Within PBEsol, randomly placed Si atoms on Rh sites in RhSi (P213) (6.2 per 100 lattice sites, or 12% of the Rh sites) (remark: the lattice partly rebuilt itself on relaxing; a cell changed shape, which a film might not allow; not fully relaxed) is found to have a closest Rh···Rh contact of 2.72 angstrom, a minimum Rh–Si nearest-neighbor distance of 2.27 angstrom and a closest Si···Si contact of 2.28 angstrom.